Simulation summary

| Crystal | Symmetry | Case | Theory | Remark | Result |
|---|---|---|---|---|---|
| Sc4Ru3Co | I4/mmm, No. 139 | neutral vacancy on the scandium sublattice, 32-atom supercell | DFT-HSE06 | - | electronic DOS in a window of about ±0.4 eV centered on the Fermi energy 0.515 states/eV per atom |
| VMoNbS6 | Cm, No. 8 | 2D sheet, 1 layer thick | optB88-vdW | - | electron affinity χ 6.1 eV |
| Ni2Zr2Ge3 | P21/m, No. 11 | gold replacing nickel, site fraction 1/8 | TM | - | electronic DOS in a window of about ±0.4 eV centered on the Fermi energy 0.481 states/eV per atom |
| Co2Cu5Al | Pmm2 | - | BEEF-vdW | doubtful: it includes the strain energy of another functional's geometry | formation energy per atom 0.0 eV/atom |
| Hf3ZnGa3 | C2/m, No. 12 | cadmium replacing gallium (next to 1 Ga, 5 Hf and 3 Zn), site fraction 1/18 | MS1 | - | electronic DOS in a window of about ±0.4 eV centered on the Fermi energy 0.501 states/eV per atom |
| Sc4CSe2S | Cmmm, No. 65 | - | HISS | - | electronic DOS in a window of about ±0.4 eV centered on the Fermi energy 0.253 states/eV per atom; G_Hill 71.17 GPa; isotropic Young's modulus in the Voigt–Reuss–Hill (VRH) scheme 174.1 GPa; enthalpy of mixing ΔH_mix from the Cmmm end members Sc4CSe3 and Sc4CS3 65.35 meV per atom; ν (Hill average) 0.223; aggregate compressional wave velocity VP 6.692 km/s |
| BaAuGa2 | Cmcm | (001) surface, 14.4 Å film | DFT-r2SCAN | - | mean nearest-neighbour distance 2.803 Å; geometric slab thickness excluding atomic radii 12.92 Å; shortest interatomic contact 2.532 Å |
| RuRhCo | I4mm, No. 107 | - | DFT-PBEsol | - | lowest optical phonon frequency at Γ (imaginary shown as negative) 160.1 cm-1 |